Task: estimate the r²SCAN result for a neutral missing Cs atom (VCs) (6-fold site) in Fe2Cs4O5 (C2/c) (relative to the pure elements, supercell of 44 atoms) (remark: not the ground state).
Answer: energy of formation 2.23 eV

Q: What does HSE06 give for an ultrathin sheet of MnGeSe4 (P2/m) (layer count 1)?
A: The density of states N(E) averaged over approximately EF ± 0.2 eV is 0.086 states/eV per atom, the spin polarization near the Fermi level is 36.24 % and the largest atomic spin magnetic moment is 3.572 μB.

Task: estimate the LDA (VWN) result for a substitutional La impurity at the Gd site (LaGd) in Sn3Gd (P4/mmm) (1 in every 8 substituted).
Answer: density of states N(E) averaged over approximately EF ± 0.4 eV 0.879 states/eV per atom, spin polarization near the Fermi level -6.02 %, total spin moment per cell 6.745 μB and largest atomic spin magnetic moment 6.868 μB

Q: What does r²SCAN give for a (010) slab of LuSeO3F (P21/m) (film thickness 10.3 Å)?
A: The surface energy γ is 0.53 J/m².